Formula; Theory; Remark; Result
amorphous AgSe (atomic ratio Ag:Se = 17:83); r²SCAN+rVV10; "a learned potential made the glass; this method failed its lab check; its conductivities tend to be low"; "Allen-Feldman thermal conductivity (100 K) 0.156 W/(m K); Allen-Feldman thermal conductivity (150 K) 0.164 W/(m K); Allen-Feldman thermal conductivity (200 K) 0.167 W/(m K); Allen-Feldman thermal conductivity (250 K) 0.168 W/(m K); Allen-Feldman thermal conductivity (400 K) 0.170 W/(m K); Allen-Feldman thermal conductivity (500 K) 0.170 W/(m K)"
amorphous Zr–Y–O (26.4 at.% Zr, 8.3 at.% Y and 65.3 at.% O); r²SCAN+rVV10; "a learned potential made the glass; this method failed its lab check; its conductivities tend to be low"; Allen-Feldman thermal conductivity (600 K) 1.14 W/(m K)
amorphous Ta–Hf–Al–Zr–O (12.8 at.% Ta, 9 at.% Hf, 5.1 at.% Al, 5.1 at.% Zr and 67.9 at.% O); r²SCAN+rVV10; "a learned potential made the glass; this method failed its lab check; its conductivities tend to be low"; "Allen-Feldman thermal conductivity (100 K) 0.372 W/(m K); Allen-Feldman thermal conductivity (150 K) 0.519 W/(m K); Allen-Feldman thermal conductivity (200 K) 0.632 W/(m K); Allen-Feldman thermal conductivity (250 K) 0.716 W/(m K); Allen-Feldman thermal conductivity (400 K) 0.860 W/(m K); Allen-Feldman thermal conductivity (500 K) 0.907 W/(m K)"
amorphous GeTeSeS (atomic ratio Ge:Te:Se:S = 32:24:25:19); r²SCAN+rVV10; "a learned potential made the glass; this method failed its lab check; its conductivities tend to be low"; "Allen-Feldman thermal conductivity (100 K) 0.124 W/(m K); Allen-Feldman thermal conductivity (150 K) 0.131 W/(m K); Allen-Feldman thermal conductivity (200 K) 0.134 W/(m K); Allen-Feldman thermal conductivity (250 K) 0.136 W/(m K); Allen-Feldman thermal conductivity (400 K) 0.138 W/(m K); Allen-Feldman thermal conductivity (500 K) 0.138 W/(m K)"
amorphous Al–Si–Zr–O (21.8 at.% Al, 9.6 at.% Si, 5.5 at.% Zr and 63 at.% O); r²SCAN+rVV10; "a learned potential made the glass; this method failed its lab check; its conductivities tend to be low"; "Allen-Feldman thermal conductivity (100 K) 0.468 W/(m K); Allen-Feldman thermal conductivity (150 K) 0.704 W/(m K); Allen-Feldman thermal conductivity (200 K) 0.881 W/(m K); Allen-Feldman thermal conductivity (250 K) 1.01 W/(m K); Allen-Feldman thermal conductivity (400 K) 1.23 W/(m K); Allen-Feldman thermal conductivity (500 K) 1.31 W/(m K)"
amorphous In–Zn–Sn–Ge–O (11.7 at.% In, 11.3 at.% Zn, 10.5 at.% Sn, 5.5 at.% Ge and 60.9 at.% O); r²SCAN+rVV10; "a learned potential made the glass; this method failed its lab check; its conductivities tend to be low"; "Allen-Feldman thermal conductivity (100 K) 0.432 W/(m K); Allen-Feldman thermal conductivity (150 K) 0.561 W/(m K); Allen-Feldman thermal conductivity (200 K) 0.648 W/(m K); Allen-Feldman thermal conductivity (250 K) 0.706 W/(m K); Allen-Feldman thermal conductivity (400 K) 0.796 W/(m K); Allen-Feldman thermal conductivity (500 K) 0.823 W/(m K)"
amorphous In17.8Ga16.6Zn7O58.6; r²SCAN+rVV10; "a learned potential made the glass; this method failed its lab check; its conductivities tend to be low"; "Allen-Feldman thermal conductivity (100 K) 0.439 W/(m K); Allen-Feldman thermal conductivity (150 K) 0.572 W/(m K); Allen-Feldman thermal conductivity (200 K) 0.661 W/(m K); Allen-Feldman thermal conductivity (250 K) 0.721 W/(m K); Allen-Feldman thermal conductivity (400 K) 0.814 W/(m K); Allen-Feldman thermal conductivity (500 K) 0.842 W/(m K)"
amorphous GeSeS (atomic ratio Ge:Se:S = 16:75:9); r²SCAN+rVV10; "a learned potential made the glass; this method failed its lab check; its conductivities tend to be low"; "Allen-Feldman thermal conductivity (100 K) 0.116 W/(m K); Allen-Feldman thermal conductivity (150 K) 0.122 W/(m K); Allen-Feldman thermal conductivity (200 K) 0.125 W/(m K); Allen-Feldman thermal conductivity (250 K) 0.126 W/(m K); Allen-Feldman thermal conductivity (400 K) 0.128 W/(m K); Allen-Feldman thermal conductivity (500 K) 0.128 W/(m K)"
amorphous Al–Y–Zr–O (19.5 at.% Al, 14.8 at.% Y, 4.7 at.% Zr and 60.9 at.% O); r²SCAN+rVV10; "a learned potential made the glass; this method failed its lab check; its conductivities tend to be low"; Allen-Feldman thermal conductivity (600 K) 1.20 W/(m K)
amorphous Si–Zr–Al–O (22.9 at.% Si, 6.2 at.% Zr, 5.1 at.% Al and 65.8 at.% O); r²SCAN+rVV10; "a learned potential made the glass; this method failed its lab check; its conductivities tend to be low"; Allen-Feldman thermal conductivity (600 K) 0.964 W/(m K)
amorphous Ge21P6Se65S8; r²SCAN+rVV10; "a learned potential made the glass; this method failed its lab check; its conductivities tend to be low"; Allen-Feldman thermal conductivity (600 K) 0.136 W/(m K)
amorphous In–W–Zn–O (26.5 at.% In, 6 at.% W, 4.9 at.% Zn and 62.6 at.% O); r²SCAN+rVV10; "a learned potential made the glass; this method failed its lab check; its conductivities tend to be low"; Allen-Feldman thermal conductivity (600 K) 0.806 W/(m K)